Computed values

Task: estimate the r²SCAN result for La2Ir4Ge3Sb (P-4m2).
Answer: electron occupation of the 5p subshell per antimony atom 3.1 and normalized first moment of the occupied Sb 5p projected density of states about E$_F$ -4.46 eV

Task: estimate the r2SCAN+rVV10 result for C$_{22}$H$_{26}$CdN$_8$O$_6$ (P$\bar{1}$).
Answer: conduction-band effective mass at 11° from the a axis 16 m₀ and conduction-band effective mass 14° off the ac-plane normal 33 m₀